[r2SCAN+D3(BJ)] Pt4Tl2Bi3I3 (space group Cm, No. 8): mean atomic volume = 29 Å3/atom
[rigid-ion Morse (force field)] Ba2ZrSnO6 (space group Fm-3m, No. 225): mean atomic volume = 14 Å3/atom